Calculated properties

When CNH* on Ru(10-11) is calculated with RPBE//rev-vdW-DF2 (remark: the same calculation in rev-vdW-DF2 missed its lab check), the ΔE<sub>form</sub> with CH<sub>4</sub>, NH<sub>3</sub> and H<sub>2</sub> gases as the energy reference is 1.54 eV.
We ran optB88-vdW//rev-vdW-DF2 on Al(CH3)2 adsorbed on Al-terminated θ-CuAl2(001) precovered with 2.2 acac per nm² (1.83 nm² cell, acac: acetylacetonate) (remark: the same calculation in rev-vdW-DF2 missed its lab check on clean surfaces; the surface itself rearranges; the layer has a lower arrangement that the search missed) and found that its formation energy relative to Al(s), CH<sub>4</sub>(g) and H<sub>2</sub>(g) is 0.39 eV.
We ran r2SCAN+rVV10//rev-vdW-DF2 on CH<sub>3</sub>CHCH adsorbed on TiN(100) exposing both N and Ti atoms (remark: the same calculation in rev-vdW-DF2 missed its lab check) and found that its reaction energy of formation from gaseous CH<sub>4</sub> and gaseous H<sub>2</sub> is 3.28 eV.
We ran HSE06 (relaxed in HSE06) on substitutional F at the O site in low-density amorphous InGaZnO<sub>4</sub> (ρ = 5.53 g/cm³) (O site, original bond lengths 1.85 Å (Ga), 1.87 Å (Zn), 1.97 Å (Zn), Fermi energy at the CBM, relative to ½F<sub>2</sub> and ½O<sub>2</sub>) (remark: a learned potential made the glass; not checked against measurements; one site in one model; includes a lasting rearrangement of the glass; the glass itself moved as HSE06 relaxed it) and found that its defect formation energy, q = -1 is 0.35 eV.
We ran optB88-vdW//rev-vdW-DF2 on CH<sub>3</sub>C(N)NCH(CH<sub>2</sub>)CH<sub>2</sub> adsorbed on CoAl(110) exposing both Al and Co atoms (remark: the same calculation in rev-vdW-DF2 missed its lab check) and found that its ΔE<sub>form</sub> with CH<sub>4</sub>, NH<sub>3</sub> and H<sub>2</sub> gases as the energy reference is 4.20 eV.
When Rh(Me-amd) adsorbed on Si-terminated MnP-type RhSi(011) (axes b < a < c) (Me-amd: N,N'-dimethylacetamidinate) is calculated with rev-vdW-DF2 (remark: this method missed its lab check), the formation energy (reference phases: Rh(s), CH<sub>4</sub>(g), NH<sub>3</sub>(g), H<sub>2</sub>(g)) is 3.01 eV.
We ran HISS on an interstitial H defect in the near-interface region of a HfO<sub>2</sub>/SiO<sub>2</sub>/Si<sub>0.5</sub>Ge<sub>0.5</sub>(001) stack with the Si<sub>0.5</sub>Ge<sub>0.5</sub> strained to match Si (3.0 Å into the amorphous SiO2 from interface 2, the first interface of SiO2 with HfO2, bonded to 1 O at charge +1, bonded to 1 Si at charge -1, Fermi level at the VBM of Si0.5Ge0.5, against H2 molecules) (remark: one site in one model; not checked against measurements) and found that its formation energy (q = -1) is 0.93 eV.
When SiHOC(CH<sub>3</sub>)(CHC(CH<sub>3</sub>)(O))/Cu(111) is calculated with r2SCAN+rVV10//rev-vdW-DF2 (remark: the same calculation in rev-vdW-DF2 missed its lab check), the energy of formation from CH<sub>4</sub>(g), H<sub>2</sub>O(g), SiH<sub>4</sub>(g) and H<sub>2</sub>(g) is 4.70 eV.